Compound & Symmetry & System & Theory & Remark & Result \\
\hline
reaction Co(acac)2(g) + 2 SiH4(g) → CoSi2(s) + 2 CH3CCH(g) + C2H4(g) + 2 CO(g) + 3 H2(g) + 2 H2O(g) & - & acac: acetylacetonate & ωB97M-V with measured sublimation enthalpies and rev-vdW-DF2's formation energy of the solid & this method missed its lab check & reaction enthalpy at 298 K 3.39 eV \\
cubic SrTiO$_{3}$ & Pm$\bar{3}$m, cubic & substitutional gallium on the titanium site (Ga$_{Ti}$) & DFT (r2SCAN) & - & unpaired electrons (charge +1) 0.0; unpaired electrons (charge 0) 1; unpaired electrons (charge -1) 0.0 \\